When VPSe in No. 71 (same cell size and shape as NbPSe) is calculated with SevenNet-0 (machine-learned potential), the wavenumber of the lowest-lying optical phonon at the Brillouin zone centre (negative if imaginary) is 82.39 cm^-1.

When Sn4SiGe5 in Imm2 is calculated with MACE-MPA-0 (machine-learned potential), the wavenumber of the lowest-lying optical phonon at the Brillouin zone centre (negative if imaginary) is 33.52 cm^-1.

When MgNb2Si2 in P4/mbm is calculated with HSE06, the wavenumber of the lowest-lying optical phonon at the Brillouin zone centre (negative if imaginary) is 127.1 cm^-1.

When YScCdAg in No. 99 is calculated with PBEsol, the wavenumber of the lowest-lying optical phonon at the Brillouin zone centre (negative if imaginary) is 92.46 cm^-1 and the e-ph resistivity at room temperature (I ∥ c) is 76.34 micro-ohm cm.

When ZrPt2 in No. 71 is calculated with HSEsol, the wavenumber of the lowest-lying optical phonon at the Brillouin zone centre (negative if imaginary) is 91.06 cm^-1.

When Ba2MnTeO6 in Fm-3m (-0.75% biaxial strain in the (001) plane) is calculated with MACE-MPA-0 (machine-learned potential) (remark: not the ground state), the wavenumber of the lowest-lying optical phonon at the Brillouin zone centre (negative if imaginary) is 96.99 cm^-1.

We ran r2SCAN on zinc blende MgSe ((111)-plane biaxial strain: +1.5%) and found that its wavenumber of the lowest-lying optical phonon at the Brillouin zone centre (negative if imaginary) is 265.3 cm^-1, its orientation-averaged phonon thermal conductivity at room temperature is 27.12 W/mK, its in-plane (⊥ c) lattice thermal conductivity at room temperature is 27.51 W/mK, its κL,c(300 K) is 26.35 W/mK and its direction-averaged lattice contribution to the thermal conductivity at room temperature with every element isotopically pure is 30.29 W/mK.

We ran HSE06 on Mg2CdHg4S7 in No. 160 (under biaxial strain of +1.5% in the (0001) plane, other dimensions fixed) and found that its wavenumber of the lowest-lying optical phonon at the Brillouin zone centre (negative if imaginary) is 19.29 cm^-1.

We ran r2SCAN on AgHg2GaS4 in I-42m and found that its wavenumber of the lowest-lying optical phonon at the Brillouin zone centre (negative if imaginary) is 24.13 cm^-1.

We ran PBEsol on TaRh2In in No. 225 and found that its wavenumber of the lowest-lying optical phonon at the Brillouin zone centre (negative if imaginary) is 81.79 cm^-1.

When HfSnS4 in No. 156 is calculated with PET-OMat-S+D3(BJ) (machine-learned potential), the wavenumber of the lowest-lying optical phonon at the Brillouin zone centre (negative if imaginary) is 22.52 cm^-1.

We ran PBEsol on Ca3Hg2P4 in No. 12 (same cell size and shape as Ca3Zn2P4) (remark: doubtful: differences from other cells or methods may come from unequal k-meshes, smearings or other settings) and found that its wavenumber of the lowest-lying optical phonon at the Brillouin zone centre (negative if imaginary) is 60.10 cm^-1.

When CaPd2AsP3 in No. 44 ((001)-plane biaxial strain: +1.2%) is calculated with PBEsol, the wavenumber of the lowest-lying optical phonon at the Brillouin zone centre (negative if imaginary) is 34.75 cm^-1.

When Sr2Ir2AlSi in No. 99 is calculated with HSE06, the wavenumber of the lowest-lying optical phonon at the Brillouin zone centre (negative if imaginary) is 105.0 cm^-1.

We ran r2SCAN on RbSnH in No. 11 (same cell size and shape as KSnH) and found that its wavenumber of the lowest-lying optical phonon at the Brillouin zone centre (negative if imaginary) is 66.00 cm^-1.

We ran PBEsol on Ni3S in No. 63 and found that its wavenumber of the lowest-lying optical phonon at the Brillouin zone centre (negative if imaginary) is 97.91 cm^-1.